First-principles data

(1̄11)-oriented monoclinic HfO₂ after surface hydroxylation (2.3 × 10¹⁴ terminal and 2.3 × 10¹⁴ bridging OH groups/cm²), surface O atom (bonded to 3 Hf, and to B of the adsorbate; 1.1 Å below the adsorbate-free surface's top heavy atom) beside intact adsorbed BH3, coverage 0.76 per nm² / r²SCAN ΔSCF on r²SCAN+rVV10 geometries (remark: its lab check passed, but had no case like this) / binding energy E_b of the oxygen 1s level with respect to the vacuum level of the surface without adsorbates (calibrated to one measured line) 536.53 eV / oxygen 1s core-electron binding energy shift (ΔCEBE) from the same level in the substrate 1.32 eV / ΔBE_initial(O 1s) vs. substrate peak 0.87 eV / screening component of the substrate-referenced oxygen 1s binding-energy shift 0.45 eV